{"formula": "TiN(111), with a full layer of F in the places of the next N", "case": "surface Ti atom (bonded to 6 N; 3.6 Å below the surface's top heavy atom; one of 12 alike)", "xc": "PBEsol ΔSCF on r²SCAN+rVV10 geometries", "remark": "its lab check passed, but had no case like this; an idealized termination; its calibration, in a metal, may not carry over", "titanium 2p3/2 electron binding energy below the Fermi level after calibration against a single experimental peak [eV]": 454.72}
{"formula": "hydroxylated anatase TiO2(001) at a terminal OH coverage of 4.7 nm⁻²", "case": "surface Ti atom (bonded to 5 O; 1.7 Å below the surface's top heavy atom; one of 9 alike)", "xc": "r²SCAN ΔSCF on r²SCAN+rVV10 geometries", "remark": "the real surface's full reconstruction is left out; its calibration, in a metal, may not carry over; less sure for a transition metal in a compound", "vacuum-referenced Ti 2p3/2 core-level binding energy calibrated against one experimental peak [eV]": 463.21}
{"formula": "bare C54-TiSi2(001)", "case": "surface Ti atom (bonded to 7 Si, and to O of the adsorbate; 0.1 Å above the adsorbate-free surface's top heavy atom; one of 2 alike) beside intact adsorbed RuO4, coverage 0.64 per nm²", "xc": "r²SCAN ΔSCF on r²SCAN+rVV10 geometries", "remark": "its lab check passed, but had no case like this; the thin slab distorts; the surface is metastable, as it has a lower form; partly dissociated, with a bond stretched by over 18%; its calibration, in a metal, may not carry over; at best metastable, as a reacted form is lower; a bond of the surface opens", "titanium 2p3/2 electron binding energy below the Fermi level after calibration against a single experimental peak [eV]": 454.16}
{"formula": "monoclinic HfO2(010) between TiN(001) electrodes with 3.7 more O per nm²", "case": "Ti atom (bonded to 5 N at 2.03 to 2.13 Å and 1 O at 2.14 Å; bonded to the added O; 2.2 Å into the electrode from the electrode's outer plane) at interstitial O (2.3 Å into the electrode from the electrode's outer plane) in a stack", "xc": "LAK ΔSCF on r²SCAN geometries", "remark": "atoms' shifts narrowly missed their lab check; one small model of the interface; includes a wider rearrangement of the stack; atoms move off their sites", "Ti 2p3/2 CEBE (zero at EF, scale calibrated to one measured line) [eV]": 455.09, "Ti 2p core-level shift relative to the mean binding energy inside the defect-free electrode [eV]": 0.25}
{"formula": "gaseous (cyclopentadienyl)tris(dimethylamido)titanium (TiCp(NMe2)3)", "case": "Ti atom (bonded to 3 N and 5 C), free molecule", "xc": "RPBE ΔSCF on r²SCAN+rVV10 geometries", "remark": "its calibration, in a metal, may not carry over; less sure for a transition metal in a compound", "vacuum-referenced Ti 2p3/2 core-level binding energy calibrated against one experimental peak [eV]": 460.53}
{"formula": "clean NiAl(110) surface", "case": "Ti atom (bonded to 4 Cl, and to Ni of the surface) of intact adsorbed TiCl4, surface concentration Γ = 1.08 nm⁻²", "xc": "PBEsol ΔSCF on r²SCAN+rVV10 geometries", "remark": "its lab check passed, but had no case like this; its calibration, in a metal, may not carry over; less sure for a transition metal in a compound", "titanium 2p3/2 electron binding energy below the Fermi level after calibration against a single experimental peak [eV]": 454.98}
{"formula": "o-phase Hf0.5Zr0.5O2 MIM stack (TiN(111) electrodes, O excess of 5.6 atoms nm⁻²)", "case": "Ti atom (bonded to 3 N at 2.06 to 2.14 Å, 1 C at 2.08 Å and 2 O at 2.14 to 2.23 Å; bonded to the added C; in the electrode's outer plane that the polarization points towards) at interstitial C (1.4 Å outside the electrode's outer plane that the polarization points towards) in a stack", "xc": "LAK ΔSCF on r²SCAN geometries", "remark": "atoms' shifts narrowly missed their lab check; one small model of the interface; the oxide has a head-to-head domain wall; includes a wider rearrangement of the stack", "Ti 2p3/2 CEBE (zero at EF, scale calibrated to one measured line) [eV]": 454.68, "Ti 2p core-level shift relative to the mean binding energy inside the defect-free electrode [eV]": -0.34}
{"formula": "m-ZrO2(010) with TiN(001) top and bottom electrodes and 5.5 additional O atoms per nm²", "case": "Ti atom (bonded to 5 N at 2.00 to 2.38 Å, 1 O at 2.20 Å and 1 Cl at 2.39 Å; bonded to the added Cl; in the electrode's outer plane) at Cl on O's site (2.1 Å into the monoclinic ZrO2(010) from the electrode's outer plane) in a stack", "xc": "PBEsol ΔSCF on r²SCAN geometries", "remark": "atoms' shifts narrowly missed their lab check; one small model of the interface", "Ti 2p3/2 CEBE (zero at EF, scale calibrated to one measured line) [eV]": 456.13, "Ti 2p core-level shift relative to the mean binding energy inside the defect-free electrode [eV]": 0.64, "ΔE_init(Ti 2p) relative to the mean binding energy inside the electrode of the defect-free cell [eV]": 0.65, "contribution of final-state effects to the titanium 2p XPS shift from the mean peak position inside the electrode of the defect-free system [eV]": -0.01}
{"formula": "HfO2/SiO2 (both amorphous) between (001)-oriented TiN electrodes with O added at an areal density of 1.7 nm⁻²", "case": "Ti atom (bonded to 1 O at 1.70 Å and 5 N at 2.13 to 2.47 Å; bonded to the added O; 0.3 Å outside the electrode's outer plane against the amorphous SiO2) at interstitial O (2.0 Å into the amorphous SiO2 from the electrode's outer plane) in a stack", "xc": "r²SCAN ΔSCF", "remark": "atoms' shifts narrowly missed their lab check; one small model of the interface", "Ti 2p3/2 CEBE (zero at EF, scale calibrated to one measured line) [eV]": 455.91, "Ti 2p core-level shift relative to the mean binding energy inside the defect-free electrode [eV]": 0.78}
{"formula": "adsorbate-free Ru(0001)", "case": "Ti atom (in I3Ti; bonded to 3 I, and to 3 Ru of the surface) of reacted TiI4 (split into I3Ti (on Ru) and I (on Ru)), surface concentration Γ = 0.99 nm⁻²", "xc": "RPBE ΔSCF on r²SCAN+rVV10 geometries", "remark": "its lab check passed, but had no case like this; its calibration, in a metal, may not carry over; other products may be lower; less sure for a transition metal in a compound", "titanium 2p3/2 electron binding energy below the Fermi level after calibration against a single experimental peak [eV]": 454.11}